Computed values

Calculations on the reaction MoCl4* → MoCl3* + Cl* (further dissociation; following MoCl5 → MoCl4* + Cl*; the grafted Mo is bonded to four Mo of the surface) on clean Mo(110) (1.12 nm² cell) with r2SCAN+rVV10 (remark: not checked against measurements) yield an E_act of 0.20 eV.
Calculations on an ordered monolayer of the phosphonic acid C10H6F17O3P (R-PO(OH)2 → RPO3* + H2, R = 1H,1H,2H,2H-perfluorodecyl) on clean Ru(0001) with rev-vdW-DF2 (remark: this kind of calculation missed its lab check) yield a surface coverage that minimizes the energy per molecule (out of 2.27, 2.65 and 3.17) of 3.17 molecules/nm².